formula & space group & functional & remark & formation energy [eV per atom] & lab value \\
\hline
Sc2In2SbTe3 & Imm2 & DFT-PBEsol & - & -0.7 & - \\
Pd$_4$MgSr$_2$Sb$_3$ & #115 & DFT (r2SCAN) & - & -0.9 & - \\
Hf$_2$PbSrO$_6$ & #44 & DFT-PBEsol & - & -3.1 & - \\
Cu$_2$SrGeS$_4$ & #121 & MACE-MPA-0 (machine-learned potential) & doubtful: it relaxed to a cell whose proportions differ from the given one's by over 8% & -0.8 & - \\
InRhFeHf & #216 & AM05 & - & -0.4 & - \\
C$_4$MnNSe$_5$ & #15 & r²SCAN+D3(BJ) & - & 0.9 & - \\
Au$_4$CdMg$_3$Ba$_3$ & #8 & PET-MAD-S 1.6 (machine-learned potential) & - & -0.6 & - \\
CoFeCu$_8$ & #65 & MACE-MPA-0 (machine-learned potential) & - & 0.1 & - \\
Sr$_2$Ca$_2$PBiO & #107 & hybrid DFT (HSE06) & - & -1.7 & - \\
RhV$_3$Sc$_2$ & #166 & hybrid DFT (HSE06) & - & -0.2 & - \\
Nb2SeS & Cm & SevenNet-l3i5 (machine-learned potential) & - & -0.7 & - \\
GaAgOS & #14 & MS2 & doubtful: it includes the strain energy of another functional's geometry & -0.8 & - \\
ordered ZrBr$_{2.5}$Cl$_{0.5}$ & #38 & HSE06+D3(BJ) & - & -1.8 & - \\
RhNiHf$_2$ & #123 & DFT-PBEsol & - & -0.6 & - \\
NaClF & #139 & DFT-PBEsol & - & -1.8 & - \\
zinc arsenide & #164 & MACE-MPA-0 (machine-learned potential) & - & -0.1 & Zn3As2 (phase not stated): formation enthalpy -32.2 kcal/mol, or -0.279 eV/atom (298 K) \\
MoCo2NiSi5 & Cm & hybrid DFT (HSE06) & doubtful: it includes the strain energy of another functional's geometry & -0.3 & - \\
Nb4CuTe8 & F-43m & DFT (LDA) & doubtful: it includes the strain energy of another functional's geometry & -0.4 & - \\
Ga$_2$Os$_2$LaC & #123 & RPA@r²SCAN & - & -0.3 & - \\
ordered Cd$_{0.2}$Mg$_{0.8}$O & #139 & MACE-MPA-0 (machine-learned potential) & - & -2.4 & - \\
HgAs$_2$ & #33 & MACE-MPA-0 (machine-learned potential) & - & 0.1 & - \\
AlYSc$_2$N$_4$ & #99 & PET-OMat-S (machine-learned potential) & - & -1.6 & - \\
tungsten dioxide & #160 & RPA@r²SCAN & - & -1.9 & WO2 (monoclinic, P21/c): formation enthalpy -589.5 kJ/mol (298 K) \\
CeIrAl4Ga2 & P4/mmm & PET-OMat-S (machine-learned potential) & - & -0.6 & - \\
CsCl-type YSb & Pm-3m & DFT-PBEsol & - & -0.9 & YSb (NaCl type, Fm-3m): formation enthalpy -50 kcal/mol \\
AlIrCa$_2$O$_6$ & #12 & DFT (r2SCAN) & - & -2.5 & - \\
Ru$_3$Al$_2$NiPt$_4$ & #38 & MACE-MPA-0 (machine-learned potential) & - & -0.3 & - \\
gallium tantalate & #1 & DFT (r2SCAN) & - & -2.7 & - \\
RhPbF$_6$ & #166 & SevenNet-0 (machine-learned potential) & - & -1.8 & - \\
CrCuBaF$_6$ & #5 & DFT (r2SCAN) & - & -3.0 & - \\
strontium scandate & #12 & vdW-DF2 & doubtful: it includes the strain energy of another functional's geometry & -3.5 & - \\
ZnMn$_3$La$_2$Ge$_4$ & #115 & SevenNet-l3i5 (machine-learned potential) & - & -0.5 & - \\